Computed values

Crystal; Space group; Case; Method; Remark; Result
intermediate minimum on the potential energy surface for the gas-phase ligand exchange Ta(CH3O)5 + BH3 → TaH(CH3O)4 + BH2OCH3; -; S = 0, new bonds formed and old bonds not yet broken; ωB97X-D3(BJ); -; "entropy difference ΔS vs. free reactants (298 K, 1 bar) -170.2 J/(mol K); r(Ta–B) for the extra bond linking the two reactants 2.63 angstrom; bond order (Mayer) of the additional Ta···B bonding interaction between the reactants 0.23; net Hirshfeld charge on the first reactant moiety 0.24 e"
W; Im-3m; free-standing 3.01 nm thick (100) film, 19 monolayers, 300 K, transport along [001]; PBEsol + non-self-consistent spin-orbit coupling on rescaled r2SCAN geometries; not checked against measurements; "G_ball/W 22.9 G₀/nm; Sharvin conductance per unit cross section GSh/A 0.591 ×10¹⁵ S/m²; bulk-normalized ballistic conductance per area 0.664; fraction of bulk conductivity at the same constant scattering time 0.376"
the bcc W(110) / 4 atomic planes of bcc Ta(110) / fcc Cu(111) junction; -; listed from the bottom up, matched at 7:7:9 surface cells, strained by up to 3.8%, each crystal's close-packed rows turned from the last one's by 0° then 6°; DFT-r2SCAN; "this method missed its lab check; an idealized interface"; "work of adhesion (between the lower W and the Ta) 6.39 J/m²; thermodynamic work of adhesion, Ta/upper Cu interface 3.63 J m-2"
a-InGaZnO4 (low density, 5.24 g/cc); -; "O atom (bonded to 2 In and 1 Zn; 2.58 Å from the defect) at an O vacancy holding one H (charge -1; as H on metal; the missing O was bonded to 1 In, 1 Ga and 1 Zn; nearest metals Ga at 1.7 Å, Zn at 1.9 Å, Zn at 2.9 Å, In at 3.2 Å and In at 3.6 Å)"; DFT-r2SCAN; "not checked against measurements; a learned potential made the glass; it may ionize in a larger cell; metals trap two of the electrons, and in HSE06 such forms are almost never as stable as charge +1; without the cell's charged background, about 0.2 eV higher per unit of positive charge; with the core hole its sign may differ"; "initial-state O 1s core-level binding energy shift relative to the O average in the defect-free film -0.34 eV; initial-state chemical shift of the O 1s XPS binding energy from the same atom's defect-free value -0.36 eV"
macedonite (O3PbTi); -; point defect P_O, site 1b, first coordination shell 1 × Ti, average site–Ti distance 1.76 Å; r2SCAN with HSE06 band edges; this method missed its lab check; lower limit of the stable charge states -1 e
p(2×2)-O/Ir(111) (0.25 ML, fcc hollow); -; O atom (bonded to C and Si, and to Ir of the surface) of intact adsorbed SiMe3(OMe), θ = 0.98 nm⁻²; r2SCAN+rVV10; a bond of the surface opens; "bonded O–C distance 1.43 angstrom; bonded O–Si distance 1.70 angstrom; distance from adsorbate O to the bonded surface Ir atom 2.46 angstrom; z coordinate relative to the highest non-hydrogen atom of the slab without adsorbate 1.2 angstrom"
the gas-phase dissociative electron attachment e⁻ + CrCl4 → CrCl3⁻ + Cl; -; -; ωB97M-V//ωB97X-D3(BJ); "not checked against measurements; unsure, as CCSD(T) disagrees"; reaction threshold energy from thermochemistry at 0 K -1.58 eV
YHg; Pm-3m; r2SCAN structure; HSE06 + Boltzmann transport with a constant mean free path; not checked against measurements; "[ρ(B) − ρ(0)]/ρ(0) (orbital, B ⊥ J, mean of three axes, Bλ = 100 T nm) 1.1 %; [ρ(B) − ρ(0)]/ρ(0) (orbital, B ⊥ J, mean of three axes, Bλ = 1000 T nm) 24 %; orbital contribution to the longitudinal magnetoresistance at Bλ = 100 T nm, averaged over x, y and z 0.19 %; orbital contribution to the longitudinal magnetoresistance at Bλ = 1000 T nm, averaged over x, y and z 3.9 %"
AlN(0001) with θ(NH2) = 0.75 and θ(NH3) = 0.25 per top-layer Al atom; -; reaction N-H* + MoOCl4 → N-MoOCl3* + HCl, 1.00 nm² supercell, gas pressure 10 Pa; transition-state theory on rev-vdW-DF2//r2SCAN+rVV10; "this method missed its lab check on sticking probabilities; other bonds change too; the polar slab has an unscreened field"; log10 of the reactive uptake coefficient at 250 °C -5.2
Al(N(CH3)2)Cp adsorbed on Al/Ir-terminated IrAl(110); -; -; rev-vdW-DF2; -; "net charge of the adsorbed species by Bader analysis 0.34 e; work-function difference between the surface with and without the adsorbate, one adsorbate per 1.02 nm² -1.01 eV; harmonic ν_max of the adsorbate 3069 cm^-1"
OH-covered wurtzite CoO(0001) (5.7 bridging OH/nm²) as a model for the native oxide on Co; -; "reaction HfCl4 → HfCl4* (between the inhibitors) at a full inhibitor layer of aniline (bound by aniline + OH* → C6H6N* + H2O; 3.6 per nm²), 1.40 nm² supercell, gas pressure 10 Pa"; transition-state theory on optB88-vdW//r2SCAN+rVV10; "not checked against measurements; a lower path may exist; from a constrained structure, not a true saddle; the top may be a constrained point on the way into the layer; this method nearly closes the oxide's gap; with estimated vibrations"; lg(k/s⁻¹) for the reaction starting from the adsorbed state, 250 °C -4.5
thermal Rh ALD on a Rh(111) substrate (precursor: Rh(EtCp)(CO)2, first co-reactant: HI, second co-reactant: H2); -; doses: 10 Pa for 2 s then 100 Pa for 10 s then 100 Pa for 10 s, with 5 s purges; a mean-field microkinetic model on r2SCAN+rVV10//rev-vdW-DF2 (worse than guessing on published processes); "this model missed its lab check; the model has no sink for the precursor's carbon, so any that stays limits growth; no sign that the precursor is stable; the slab's lower magnetic state isn't used; the window has gaps"; upper bound of the ALD temperature window, 50–400 °C scan 400 °C
NH2⁻ formation via Te atom loss upon electron attachment to gas-phase Te(NH2); -; -; PBE0-D3(BJ)//ωB97X-D3(BJ); not checked against measurements; reaction threshold energy from thermochemistry at 0 K 1.72 eV
gas-phase ion-pair formation e⁻ + SiH3(CH2Ph) → SiH3⁻ + CH2Ph⁺ + e⁻; -; -; PBE0-D3(BJ)//ωB97X-D3(BJ); not checked against measurements; reaction threshold energy from thermochemistry at 0 K 9.00 eV
Mo_5 on clean β-Si3N4(0001); -; lowest-energy non-flat-lying structure; r2SCAN+rVV10; "an atom lies within the surface; the surface is metastable, as it has a lower form"; "d_min(Mo-Mo) in the cluster 2.36 angstrom; nearest-neighbor distance to a surface N atom 2.16 angstrom; net Bader charge of the cluster 2.51 e; Hirshfeld-partitioned net spin moment on the supported cluster 0.0 Bohr magnetons; binding energy of the cluster to the surface, relative to the free cluster in the same frozen geometry (positive if bound) 14.79 eV"
gas-phase dissociative ionization e⁻ + Rh(C5Me5)(cod) → Rh(C5Me5) + cod⁺ + 2 e⁻; -; cod: 1,5-cyclooctadiene; r2SCAN-D4//ωB97X-D3(BJ); "not checked against measurements; the double hybrid and the other functionals disagree"; reaction threshold energy from thermochemistry at 0 K 12.30 eV
F-43m phase of GaAs with C-for-As substitution at 6.25% of the As positions (doping level 1.4×10²¹ cm⁻³); -; periodically repeated neutral dopants, lattice constants fixed at the undoped r2SCAN values, no SOC; LAK on r2SCAN geometries; not checked against measurements; hole Fermi energy (Ev − EF) with the acceptors replaced by host atoms and their holes compensated by jellium 0.340 eV
SiO2-capped Si0.75Ge0.25(110) pseudomorphically strained to silicon; -; "Si atom (bonded to 2 O at 1.61 to 1.62 Å and 2 Si at 2.31 to 2.35 Å; bonded to the added O; 0.8 Å into the Si0.75Ge0.25 from the interface) at interstitial O (charge 0; 0.3 Å into the Si0.75Ge0.25 from the interface) in a stack"; HSE06 ΔSCF; "atoms' shifts narrowly missed their lab check; one small model of the interface; the frozen core made Si's shifts 12% too large in test molecules"; Si 2p chemical shift relative to the same atom in the absence of the defect 0.62 eV
anatase TiO2 with 1 Zr for Ti in 16 formula units; -; stress-free, space group P-4m2, the ideal anatase cell's axes a ≤ b; DFT (LDA); the same calculation in PBEsol on the r2SCAN+rVV10 structure missed its lab check; "ε∞,aa 6.73; ε^∞_bb 6.73; ε∞ (E ∥ c) 6.12"
reaction MoF5* + BH2* → MoF4* + BH2F* on Mo(110) precovered with 23.2 B per nm²; -; surface cell area 1.12 nm²; rev-vdW-DF2; "this method puts whole depositions too far uphill; a ligand has nearly left the adsorbed molecule; an adsorbed state may be short-lived; a bond is so stretched that an adsorbate may be little more than its pieces"; reaction energy E_rxn, non-interacting separate adsorbates -1.22 eV
wurtzite Al0.75Sc0.25N doped with 16.7% Y on the cation sites; -; film orientation (0001), +1% biaxial strain, Al28Sc12Y8N48 simulation cell, one quasi-random structure; DFT (LDA); not checked against measurements; "unit-cell dimension a 3.368 angstrom; lattice constant c 4.892 angstrom"
Ru_2 on low-temperature (α) cristobalite SiO2(101), 4.9 F·nm⁻²; -; energetically preferred flat adsorption geometry; r2SCAN+rVV10; -; "d_min(Ru-Ru) in the cluster 2.10 angstrom; nearest-neighbor distance to a surface F atom 2.75 angstrom; net Bader charge of the cluster 0.13 e; Hirshfeld-partitioned net spin moment on the supported cluster 4.0 Bohr magnetons; binding energy of the cluster to the surface, relative to the free cluster in the same frozen geometry (positive if bound) 0.49 eV"
rutile GeO2; -; point defect H_i, best-case growth conditions for incorporation, μ_H = -0.71 eV with the elemental standard state as zero; r2SCAN with HSE06 band edges + a hydrogenic model with r2SCAN's band mass; not checked against measurements; defect formation energy at the valence band maximum (q = 0) 2.25 eV
porous organosilicate glass (SiCOH) with a CH3:Si ratio of 2:3 (Si27C18O45H54 model); -; one triplet O2 molecule, bottleneck of one cell, d(center–nearest atom) = 3 Å in the unperturbed host, guest–host d_min = 2.84 Å for O···H; PBE0-D3(BJ) on r2SCAN+rVV10 geometries; "not checked against measurements; the glass is a bond-switching model; the search can miss sites where the gas takes an electron or reacts; a lower path may be missing; the top is approximate, as no saddle converged"; "Ea for permeation (highest transition state on the easiest route through the glass vs. the free gas) -0.12 eV; Ea for diffusion (highest transition state on the easiest route through the glass vs. the most stable site) 0.02 eV"
the reaction SiH3SiH* → SiH3* + SiH* on Si-terminated hexagonal MoSi2(10-11); -; -; RPBE//rev-vdW-DF2; "the surface itself rearranges; an earlier saddle may be higher"; transition-state energy relative to the adsorbed reactant 0.38 eV
gaseous ZnMe2; -; name: dimethylzinc; binary-encounter-Bethe (BEB) theory on Hartree-Fock orbitals with an ωB97M-V threshold; not checked against measurements; "Maxwellian EII rate coefficient at kT_e = 2 eV 2.3e-16 m³/s; Maxwellian EII rate coefficient at kT_e = 3 eV 1.9e-15 m³/s; Maxwellian EII rate coefficient at kT_e = 5 eV 1.2e-14 m³/s; Maxwellian EII rate coefficient at kT_e = 10 eV 6.3e-14 m³/s"
interstitial hydrogen in amorphous indium gallium zinc oxide (In:Ga:Zn = 4:2:3); -; simulation cell of 168 atoms, sample ID 3; DD-PBE0 + transition-state theory with r2SCAN prefactors; "a learned potential made the glass; the activation energy is too high, to judge by measurements; corrected for the glass's own relaxation"; "activation energy for defect diffusion (charge +1, 100–400 °C) 1.34 eV; common logarithm of the pre-exponential diffusion constant D₀ in cm² s⁻¹, charge state +1, 100 to 400 °C -0.8"
reaction SiClI2* → SiI2* + Cl* on Ru/Si-terminated CsCl-type RuSi(110); -; -; rev-vdW-DF2; the saddle is mainly another motion than the bond's breaking; "stretched Cl-Si bond length in the TS geometry (bond breaking) 4.49 angstrom; ν‡ (magnitude of the imaginary frequency, fixed slab) 7 cm^-1; net Bader charge of the adsorbate at the transition state -0.27 e; change in forward activation energy on including zero-point energy -0.02 eV"
fcc Rh(111) / L12 Al3Sc(111) junction; -; bottom layer named first, 13:3 surface-cell coincidence, residual strain ≤ 1.7%, close-packed rows at 16° to those of the preceding crystal; LAK + Landauer transport; "the same calculation in r2SCAN missed its lab check on sharp joins of pure metals; an idealized interface"; "specific resistance (resistance × area) 1.30 fΩ m²; mean electron reflection probability for incidence from the lower Rh 81.4 %; mean electron reflection probability for incidence from the upper Al3Sc 25.1 %; Landauer G/A 0.4106 ×10¹⁵ S/m²"
Al2Lu; Fd-3m; randomly placed Al vacancies, 5.9 per 100 lattice sites, or 9% of the Al sites; LDA on PBEsol geometries; -; electronic density of states at the Fermi energy, N(EF) 0.68 states/(eV atom)
a single Cu adatom at an A step (with a square microfacet), with Ti in every second site of its edge, of Cu(111); -; -; transition-state theory on RPBE with PBEsol's prefactor; "the same calculation in r2SCAN+rVV10 missed its lab check on barriers; the added element's arrangement is assumed; the prefactor is assumed, and may be tenfold off; only a scale, as the barrier is under 3 kT"; "per-path rate constant for interlayer exchange down the step at 250 °C 1.6e+11 s⁻¹; per-path rate constant for interlayer exchange down the step at 400 °C 2.8e+11 s⁻¹"
GaHf2; I4/mcm; -; r2SCAN + Boltzmann transport with electron-phonon scattering; this method missed its lab check; "electron-phonon resistivity at 295 K along [100] 54.9 μΩ cm; phonon-limited electrical resistivity along c at 295 K 21.5 μΩ cm; phonon-limited electrical resistivity at 295 K from the direction-averaged conductivity 36.1 μΩ cm; electron mean free path λ at 295 K, from the ρλ product and the phonon-limited resistivity 3.12 nm"